Simulation summary

According to LDA, CuO (space group F-43m) has a density of states within about 0.2 eV of the Fermi level of 1.146 states/eV per atom and a mean Fermi velocity of 2.838 10⁵ m/s.
According to PBEsol, B2 HfRu (space group Pm-3m) has a density of states within about 0.2 eV of the Fermi level of 0.234 states/eV per atom, a mean Fermi velocity of 7.144 10⁵ m/s, a shear modulus (Hill average) of 104.7 GPa, a Young's modulus (Hill average) of 270.2 GPa, an elastic constant C11 of 400.3 GPa and an elastic constant C12 of 121.9 GPa.
According to rSCAN, Hf4CN3 (space group Cmmm) (+1.5% axial strain in the [010] direction) has a density of states within about 0.2 eV of the Fermi level of 0.231 states/eV per atom.
At the PBE level, CaTaO3 (space group I4/mcm) shows a density of states within about 0.2 eV of the Fermi level of 0.292 states/eV per atom.
At the vdW-DF level, InBN2 (space group P-6m2) (remark: doubtful: it relaxed to a cell whose proportions differ from the given one's by over 8%) shows a density of states within about 0.2 eV of the Fermi level of 0.116 states/eV per atom.
At the r²SCAN level, O3-NaTiS2 shows a density of states within about 0.2 eV of the Fermi level of 0.317 states/eV per atom, a mean Fermi velocity of 2.542 10⁵ m/s, a spin polarisation near the Fermi level of 85.67 % and a largest spin moment on one atom of 0.828 μB.
According to r2SCAN+rVV10, In2FeF4 (space group I4/mmm) has a density of states within about 0.2 eV of the Fermi level of 0.565 states/eV per atom, a spin polarisation near the Fermi level of -92.65 % and a largest spin moment on one atom of 3.481 μB.
At the r2SCAN+SOC level, Zr3CN (space group R-3) (-0.8% axial strain in the [0001] direction) shows a density of states within about 0.2 eV of the Fermi level of 0.703 states/eV per atom.
According to r2SCAN+D4, AgInTe2 (space group P4/mmm) has a density of states within about 0.2 eV of the Fermi level of 0.427 states/eV per atom, a mean Fermi velocity of 7.874 10⁵ m/s and an energy relative to the I-42d structure of 113.9 meV/atom.
According to RPBE, NbO2 (space group I41/amd) (-1% biaxial strain in the (001) plane) has a density of states within about 0.2 eV of the Fermi level of 0.249 states/eV per atom, an energy relative to the unstrained cell of 4.566 meV/atom and a mean in-plane stress, positive in tension of -6.705 GPa.
According to r2SCAN+rVV10, InBPSb (space group Pmm2) has a density of states within about 0.2 eV of the Fermi level of 0.445 states/eV per atom.
According to PBE, WP (space group P63/mmc) has a density of states within about 0.2 eV of the Fermi level of 0.389 states/eV per atom, a mean Fermi velocity of 6.638 10⁵ m/s and an energy relative to the WC type structure of 67.89 meV/atom.